According to DFT-r2SCAN, Na2In2B2P4O16(OH)2 (P21/c) has a quadrupole coupling size (In) of 21.5 MHz, a highest NQR line (In) of 3.29 MHz, a field gradient Vzz (H) of 4.07 ×10²¹ V/m², a field gradient's asymmetry (H) of 0.12, a quadrupole coupling size (H) of 0.281 MHz and a highest NQR line (H) of 0.219 MHz. At the r2SCAN+U level, NaMn3(CO3)4 (R32) shows a quadrupole coupling size (Mn) of 11.6 MHz and a highest NQR line (Mn) of 3.43 MHz.